Calculated properties

Within rev-vdW-DF2, ZrPd$_{2}$Cu(100) (Pmmn) (film 4.6 angstroms in thickness) is found to have an E$_{vac}$ − E$_{F}$ of 4.72 eV.

Within HSE06 hybrid DFT, Au$_{3}$Cu$_{2}$(001) (Immm) (film 15.0 angstroms in thickness) is found to have an E$_{vac}$ − E$_{F}$ of 4.95 eV.

Ti$_{2}$V$_{2}$CN$_{3}$(11$\bar{2}$0) (R$\bar{3}$m) (film 7.4 angstroms in thickness) was studied in HSE06 hybrid DFT, where its E$_{vac}$ − E$_{F}$ equals 3.39 eV.

HfNiGe(010) (Pnma) (film 9.6 angstroms in thickness) was studied in DFT-LDA, where its E$_{vac}$ − E$_{F}$ equals 4.62 eV.